{"compound": "(2×1)-reconstructed Si(100) surface with one H per dimer atom, of which 6.8 per nm² are then replaced with Cl", "system": "recoil ejection of SiCl from the surface, kick along the outward normal to the group SiCl as a whole, which has 3 Si-Si bonds to the surface and whose Si lies 1.94 Å below the highest atom, 1.18 nm² cell at 0 K, one trajectory after a recoil of 9.526 eV", "method": "r2SCAN molecular dynamics", "gain in potential energy (at 120.21 fs) [eV]": 7.16, "gain in potential energy (at 153.44 fs) [eV]": 7.28}